Relaxed structures from a DFT study of Ti on In's site at the P core of the 90° Shockley partial in InP (F-43m)

They can include metastable forms and reference structures, such as a clean host or a free molecule. Learned potentials proposed many of the starting structures, and made any amorphous part.

The defect in the dipole's cell (In287P288Ti, charge -1, net moment 2 μB), relaxed in r2SCAN:
576
Lattice="20.4103 -20.5032 0.021 22.9027 20.5032 -0.0398 0 0 16.707" pbc="T T T"
P 11.418 -10.668 0.022
P 21.141 -7.264 0.001
P 28.307 -7.267 -0.001
In 8.952 -6.367 0.015
In 23.552 -6.399 -0.002
In 30.709 -6.427 0.013
P 30.787 -3.866 0.016
P 8.852 -3.812 0.013
In 3.961 -2.979 0.004
In 18.934 -2.988 -0.004
P 19.365 -0.454 -0.009
In 1.104 0.425 0.001
In 8.184 0.405 0.033
P 36.874 2.937 -0.006
P 22.075 2.987 -0.011
In 17.379 3.899 -0.006
In 24.494 3.862 -0.012
P 17.442 6.441 0.002
P 24.602 6.418 -0.006
P 31.882 6.363 0.04
In 34.306 7.249 -0.008
In 19.833 7.281 -0.006
In 27.023 7.265 0
P 12.645 9.792 -0.02
P 19.841 9.831 -0.001
P 27.054 9.827 -0.007
In 15.035 10.637 0.022
In 22.236 10.693 -0.012
In 29.474 10.684 0.006
P 22.181 13.25 -0.02
P 29.441 13.247 -0.017
In 17.378 14.03 -0.014
In 24.585 14.104 -0.024
P 3.53 -0.442 0.065
In 31.865 3.78 0.111
P 14.993 13.184 0.066
In 14.546 0.592 0.195
In 33.204 -3.1 0.255
P 33.937 -0.619 0.89
In 12.056 0.594 1.46
P 36.007 -0.628 1.749
P 12.755 -3.719 1.927
In 12.674 -6.298 2.029
P 30.042 -0.492 2.01
In 25.38 0.443 1.999
In 40.843 0.443 2.038
P 11.425 3.037 2.011
In 6.754 3.895 2.03
In 13.787 3.941 2.045
In 9.066 7.281 2.027
P 20.828 16.641 2.046
In 23.215 17.508 2.043
P 22.839 20.056 2.045
P 17.62 -17.509 2.088
In 20.031 -16.651 2.093
P 19.912 -14.096 2.092
P 27.082 -14.062 2.065
In 15.028 -13.269 2.097
In 22.319 -13.243 2.09
P 15.037 -10.688 2.093
P 22.287 -10.686 2.087
P 29.449 -10.682 2.075
In 31.86 -9.897 2.084
In 10.216 -9.763 2.115
In 17.465 -9.826 2.094
In 24.688 -9.821 2.087
P 31.845 -7.362 2.087
P 17.52 -7.259 2.098
P 24.724 -7.267 2.085
P 10.233 -7.176 2.102
In 19.947 -6.406 2.091
In 27.126 -6.421 2.082
P 27.231 -3.864 2.076
P 5.222 -3.817 2.104
P 20.105 -3.846 2.096
In 36.511 -3.143 2.092
In 22.532 -2.971 2.077
In 29.629 -3.035 2.092
In 7.646 -2.915 2.139
In 15.283 -2.929 2.058
P 15.908 -0.443 2.116
P 22.94 -0.429 2.064
In 4.781 0.429 2.129
In 18.281 0.422 2.107
P 4.39 2.976 2.069
P 18.509 2.979 2.081
P 25.709 2.992 2.067
In 35.537 3.715 2.081
In 28.165 3.826 2.079
In 20.903 3.851 2.083
P 35.507 6.316 2.069
P 21.007 6.408 2.084
P 28.243 6.395 2.086
P 13.84 6.474 2.078
In 30.678 7.24 2.133
In 16.244 7.265 2.088
In 23.407 7.278 2.084
P 16.241 9.81 2.105
P 23.437 9.838 2.079
P 30.707 9.823 2.096
In 18.632 10.663 2.087
In 25.848 10.698 2.08
P 18.58 13.214 2.083
P 25.812 13.259 2.069
In 20.965 14.085 2.069
In 28.228 14.126 2.075
In 34.227 -6.537 2.211
P 33.03 2.878 2.248
P 7.236 -0.377 2.251
P 34.164 -4.002 2.398
In 32.36 0.396 2.642
P 12.319 -0.42 3.853
In 28.835 0.423 4.047
In 37.084 0.419 3.986
In 11.646 -2.885 4.087
P 26.446 -0.439 4.136
P 39.568 -0.44 4.059
In 1.131 0.431 4.15
P 14.924 2.971 4.118
P 7.874 3.103 4.141
In 39.283 3.834 4.13
In 10.266 3.937 4.11
P 10.256 6.478 4.118
P 24.434 16.648 4.136
In 19.635 17.522 4.129
P 21.225 -17.521 4.18
In 23.626 -16.662 4.182
P 16.275 -14.107 4.179
P 23.506 -14.108 4.178
In 25.902 -13.252 4.171
In 18.695 -13.25 4.178
P 11.421 -10.681 4.195
P 18.678 -10.689 4.177
P 25.855 -10.7 4.173
In 28.254 -9.871 4.168
In 13.835 -9.769 4.172
In 21.092 -9.833 4.175
P 21.143 -7.274 4.174
P 28.251 -7.331 4.173
P 13.862 -7.184 4.151
In 30.665 -6.59 4.183
In 16.314 -6.367 4.182
In 23.549 -6.404 4.171
In 9.031 -6.237 4.193
P 30.641 -4.068 4.168
P 37.703 -3.908 4.195
P 16.435 -3.803 4.189
P 23.69 -3.848 4.167
P 9.066 -3.63 4.198
In 3.935 -2.991 4.181
In 18.904 -2.968 4.178
In 26.097 -2.986 4.162
P 3.536 -0.448 4.173
P 19.361 -0.436 4.237
In 14.716 0.398 4.192
In 21.791 0.434 4.182
P 29.357 2.947 4.189
P 22.089 2.986 4.167
P 36.846 2.966 4.15
In 17.313 3.828 4.16
In 24.508 3.856 4.158
P 31.88 6.349 4.243
P 17.408 6.387 4.175
P 24.617 6.42 4.166
In 19.803 7.247 4.169
In 34.309 7.233 4.164
In 12.654 7.287 4.167
In 27.036 7.282 4.169
P 12.641 9.825 4.171
P 19.827 9.803 4.17
P 27.08 9.852 4.165
In 15.05 10.612 4.205
In 22.221 10.676 4.167
In 29.503 10.732 4.176
P 22.173 13.233 4.157
P 29.509 13.314 4.158
In 17.391 14.041 4.181
In 24.574 14.092 4.154
In 31.853 3.765 4.333
P 15.025 13.149 4.254
In 8.358 0.585 4.381
In 32.93 -3.125 4.481
P 32.253 -0.637 5.127
In 10.844 0.586 5.65
P 30.177 -0.633 5.96
P 36.122 -0.508 6.132
In 40.818 0.429 6.148
In 29.593 -3.13 6.249
P 11.431 3.034 6.174
In 13.822 3.855 6.221
P 13.835 6.41 6.237
In 9.067 7.276 6.22
P 25.801 13.243 6.241
In 20.97 14.091 6.243
In 28.215 14.105 6.239
P 20.836 16.65 6.22
In 23.221 17.521 6.224
P 22.85 20.071 6.194
P 17.597 -17.52 6.262
In 20.014 -16.664 6.266
P 19.901 -14.106 6.269
P 27.082 -14.068 6.273
In 22.31 -13.253 6.268
In 15.069 -13.227 6.268
P 15.053 -10.658 6.256
P 22.278 -10.694 6.267
P 29.451 -10.682 6.259
In 31.855 -9.877 6.286
In 10.218 -9.769 6.282
In 17.48 -9.817 6.263
In 24.678 -9.83 6.259
P 17.532 -7.257 6.256
P 24.71 -7.277 6.262
P 31.844 -7.339 6.296
P 10.232 -7.181 6.278
In 19.957 -6.406 6.261
In 27.114 -6.449 6.265
In 12.673 -6.301 6.263
P 20.11 -3.85 6.256
P 27.195 -3.896 6.262
P 5.199 -3.845 6.26
P 12.743 -3.717 6.269
In 36.503 -3.057 6.268
In 22.535 -2.978 6.259
In 7.611 -2.922 6.263
In 15.251 -2.914 6.3
P 6.989 -0.434 6.314
P 22.957 -0.439 6.265
In 4.621 0.423 6.297
In 18.12 0.43 6.309
In 25.366 0.457 6.255
P 4.38 2.981 6.257
P 18.485 2.976 6.255
P 25.693 3.003 6.258
In 20.891 3.839 6.25
In 35.634 3.835 6.281
In 6.755 3.886 6.256
In 28.135 3.853 6.252
P 21 6.4 6.257
P 28.234 6.415 6.265
P 35.555 6.399 6.255
In 16.23 7.24 6.266
In 23.403 7.266 6.252
In 30.668 7.26 6.31
P 16.242 9.787 6.29
P 23.432 9.827 6.254
P 30.703 9.836 6.271
In 18.634 10.643 6.26
In 25.843 10.683 6.252
P 18.595 13.193 6.257
In 34.238 -6.533 6.359
P 15.659 -0.377 6.417
P 33.217 2.931 6.432
P 34.187 -3.992 6.479
In 33.84 0.448 6.832
P 10.573 -0.437 8.028
In 29.144 0.43 8.21
In 37.351 0.39 8.172
In 25.895 -13.202 8.346
P 25.874 -10.653 8.349
In 28.28 -9.818 8.345
P 13.896 -7.232 8.327
In 16.337 -6.397 8.35
P 37.698 -3.938 8.339
P 16.488 -3.844 8.345
In 26.113 -2.961 8.348
In 11.271 -2.904 8.259
P 19.366 -0.454 8.345
P 39.744 -0.457 8.279
P 26.65 -0.433 8.268
In 21.771 0.439 8.332
P 36.873 2.928 8.35
P 7.932 2.98 8.322
P 22.074 2.988 8.344
P 29.396 2.975 8.317
P 15.002 3.104 8.334
In 39.284 3.846 8.325
In 10.292 3.892 8.274
In 17.378 3.899 8.348
In 24.493 3.863 8.344
P 10.254 6.438 8.3
P 24.6 6.419 8.348
In 12.655 7.247 8.324
In 34.306 7.246 8.349
In 19.832 7.281 8.348
P 12.647 9.787 8.337
P 27.053 9.827 8.347
In 22.235 10.693 8.342
P 29.44 13.248 8.337
P 22.181 13.25 8.336
In 17.39 14.02 8.34
In 24.585 14.104 8.331
P 24.453 16.661 8.313
In 19.637 17.489 8.317
P 21.215 -17.523 8.357
In 23.613 -16.66 8.361
P 16.278 -14.096 8.361
P 23.51 -14.1 8.356
In 18.698 -13.241 8.36
P 11.417 -10.671 8.376
P 18.676 -10.679 8.357
In 13.843 -9.802 8.352
In 21.092 -9.825 8.355
P 21.141 -7.264 8.355
P 28.307 -7.266 8.354
In 8.951 -6.367 8.368
In 23.551 -6.399 8.354
In 30.711 -6.429 8.379
P 30.787 -3.866 8.37
P 8.851 -3.812 8.367
P 23.702 -3.839 8.35
In 3.962 -2.979 8.358
In 18.935 -2.988 8.351
P 3.531 -0.442 8.42
In 1.106 0.425 8.357
In 8.183 0.405 8.387
P 31.886 6.348 8.394
P 17.441 6.441 8.356
In 27.022 7.265 8.356
P 19.84 9.831 8.354
In 15.043 10.62 8.378
In 29.473 10.685 8.359
P 15.009 13.162 8.428
In 14.545 0.591 8.549
In 31.878 3.761 8.479
In 33.204 -3.115 8.659
P 33.932 -0.628 9.255
In 12.056 0.593 9.814
P 36.007 -0.655 10.093
P 12.755 -3.719 10.28
P 17.621 -17.51 10.443
In 20.03 -16.651 10.447
P 19.912 -14.096 10.445
P 27.082 -14.062 10.419
In 22.319 -13.242 10.444
P 15.037 -10.689 10.446
P 22.288 -10.685 10.441
P 29.45 -10.682 10.428
In 31.86 -9.894 10.44
In 17.464 -9.826 10.448
In 24.688 -9.821 10.441
P 31.849 -7.363 10.445
P 24.726 -7.267 10.439
In 19.948 -6.406 10.446
In 27.128 -6.42 10.44
In 12.674 -6.298 10.382
P 27.238 -3.864 10.431
In 36.489 -3.183 10.441
In 22.533 -2.97 10.436
In 15.283 -2.929 10.411
P 30.061 -0.503 10.373
P 22.951 -0.429 10.413
In 25.396 0.441 10.352
In 40.84 0.442 10.394
P 4.39 2.976 10.423
P 11.425 3.036 10.365
P 18.509 2.98 10.436
P 25.713 2.991 10.419
In 35.532 3.709 10.438
In 28.171 3.82 10.433
In 6.754 3.895 10.384
In 13.787 3.94 10.399
In 20.902 3.852 10.437
P 35.507 6.312 10.423
P 21.006 6.409 10.438
P 28.245 6.391 10.436
P 13.84 6.473 10.433
In 9.065 7.281 10.381
In 16.245 7.263 10.446
In 23.406 7.279 10.438
P 23.436 9.839 10.434
P 30.706 9.822 10.447
In 18.632 10.662 10.444
In 25.847 10.698 10.434
P 18.581 13.213 10.444
P 25.811 13.259 10.423
In 20.964 14.085 10.426
In 28.227 14.127 10.429
P 20.834 16.64 10.409
In 23.219 17.509 10.401
P 22.837 20.056 10.399
In 15.027 -13.271 10.452
In 10.216 -9.763 10.468
P 17.52 -7.259 10.452
P 10.232 -7.176 10.455
P 5.221 -3.816 10.459
P 20.105 -3.845 10.451
In 29.64 -3.044 10.471
In 7.645 -2.915 10.493
P 15.908 -0.443 10.47
In 4.782 0.43 10.484
In 18.281 0.423 10.461
In 30.679 7.239 10.483
P 16.242 9.806 10.467
In 34.231 -6.528 10.555
P 7.236 -0.377 10.606
P 33.039 2.843 10.609
P 34.145 -4.012 10.799
In 32.385 0.345 11.076
P 12.32 -0.42 12.207
In 37.064 0.409 12.342
In 11.646 -2.884 12.44
P 39.556 -0.44 12.41
In 28.847 0.417 12.413
P 21.226 -17.52 12.534
In 23.627 -16.66 12.536
P 16.275 -14.109 12.533
P 23.508 -14.106 12.532
In 18.695 -13.25 12.532
In 25.904 -13.247 12.524
P 11.422 -10.68 12.547
P 18.678 -10.689 12.53
P 25.861 -10.695 12.526
In 28.26 -9.861 12.52
In 13.835 -9.768 12.525
In 21.093 -9.833 12.529
P 21.145 -7.274 12.528
P 28.265 -7.321 12.525
P 13.863 -7.183 12.504
In 30.67 -6.535 12.529
In 16.314 -6.366 12.535
In 23.551 -6.403 12.525
In 9.031 -6.237 12.546
P 30.768 -4.019 12.505
P 16.435 -3.803 12.543
P 23.698 -3.848 12.522
In 3.935 -2.991 12.537
In 18.904 -2.967 12.532
In 26.11 -2.991 12.522
P 3.535 -0.448 12.527
P 26.453 -0.442 12.488
In 1.129 0.431 12.504
In 14.717 0.399 12.546
In 21.795 0.434 12.531
P 29.363 2.945 12.542
P 14.924 2.971 12.472
P 22.091 2.986 12.519
P 36.845 2.961 12.503
P 7.874 3.103 12.494
In 17.313 3.829 12.516
In 39.279 3.831 12.484
In 10.265 3.938 12.464
In 24.51 3.854 12.511
P 17.408 6.388 12.532
P 24.618 6.418 12.518
P 10.256 6.479 12.471
In 19.803 7.249 12.525
In 34.309 7.234 12.516
In 12.653 7.29 12.521
In 27.038 7.279 12.52
P 12.64 9.826 12.526
P 19.826 9.804 12.528
P 27.081 9.85 12.517
In 22.22 10.676 12.522
In 29.503 10.732 12.527
P 22.172 13.234 12.514
P 29.51 13.314 12.511
In 17.381 14.044 12.538
In 24.573 14.093 12.509
P 24.435 16.648 12.494
In 19.623 17.522 12.484
P 37.694 -3.907 12.554
P 9.066 -3.63 12.551
P 19.364 -0.436 12.588
P 31.88 6.35 12.59
In 15.046 10.623 12.563
P 15.016 13.155 12.611
In 8.359 0.586 12.735
In 31.86 3.765 12.679
Ti 32.962 -3.031 12.78
P 32.247 -0.725 13.502
In 10.844 0.587 14.004
P 30.152 -0.617 14.352
P 36.111 -0.497 14.496
In 40.809 0.428 14.499
P 11.431 3.035 14.528
P 22.844 20.072 14.546
P 17.597 -17.52 14.615
In 20.014 -16.664 14.619
P 19.902 -14.106 14.623
P 27.082 -14.067 14.626
In 22.311 -13.252 14.621
In 15.071 -13.224 14.621
P 15.054 -10.656 14.609
P 22.28 -10.694 14.62
P 29.452 -10.68 14.612
In 31.854 -9.863 14.636
In 10.218 -9.767 14.634
In 17.481 -9.815 14.616
In 24.68 -9.829 14.611
P 17.533 -7.256 14.609
P 24.714 -7.277 14.615
P 31.843 -7.33 14.639
P 10.233 -7.18 14.631
In 19.958 -6.405 14.614
In 27.118 -6.448 14.615
In 12.673 -6.3 14.616
P 20.111 -3.85 14.608
P 27.229 -3.899 14.611
P 5.201 -3.846 14.615
P 12.743 -3.716 14.622
In 29.636 -3.122 14.571
In 36.449 -3.055 14.607
In 22.537 -2.979 14.611
In 7.612 -2.922 14.617
P 22.955 -0.44 14.616
In 4.621 0.423 14.65
In 25.364 0.455 14.603
P 4.38 2.981 14.61
P 18.486 2.975 14.608
P 25.695 3.002 14.61
In 20.893 3.838 14.603
In 35.63 3.839 14.631
In 6.755 3.887 14.61
In 13.822 3.856 14.575
In 28.138 3.851 14.603
P 13.834 6.412 14.59
P 21.001 6.399 14.61
P 28.235 6.414 14.617
P 35.557 6.404 14.607
In 16.229 7.246 14.622
In 9.067 7.278 14.572
In 23.405 7.265 14.605
P 16.239 9.793 14.647
P 23.434 9.826 14.607
P 30.703 9.839 14.622
In 18.63 10.648 14.616
In 25.845 10.681 14.605
P 18.588 13.198 14.614
P 25.802 13.242 14.594
In 20.965 14.093 14.598
In 28.216 14.104 14.592
P 20.828 16.652 14.574
In 23.215 17.521 14.579
In 34.225 -6.477 14.703
P 34.107 -3.939 14.744
In 15.251 -2.914 14.653
P 6.99 -0.434 14.668
In 18.122 0.429 14.661
In 30.668 7.263 14.657
P 15.661 -0.377 14.77
P 33.212 2.952 14.781
In 33.8 0.452 15.149
P 10.573 -0.437 16.381
In 29.113 0.433 16.544
In 37.349 0.401 16.522
In 11.271 -2.904 16.613
P 39.739 -0.455 16.634
P 26.625 -0.432 16.63
In 10.293 3.893 16.627
P 21.215 -17.523 16.71
In 23.612 -16.66 16.714
P 16.279 -14.092 16.714
P 23.51 -14.1 16.709
In 18.7 -13.24 16.713
In 25.894 -13.202 16.699
P 18.677 -10.678 16.71
P 25.874 -10.654 16.702
In 13.844 -9.801 16.705
In 21.093 -9.824 16.708
In 28.28 -9.819 16.697
P 13.896 -7.23 16.681
In 16.337 -6.397 16.703
P 37.669 -3.927 16.682
P 16.488 -3.843 16.698
P 23.707 -3.84 16.7
In 26.121 -2.964 16.686
In 21.77 0.438 16.684
P 7.932 2.981 16.675
P 29.388 2.979 16.677
P 15.003 3.104 16.687
In 39.285 3.849 16.678
P 10.254 6.44 16.653
In 12.655 7.251 16.676
P 24.452 16.66 16.665
In 19.616 17.49 16.664
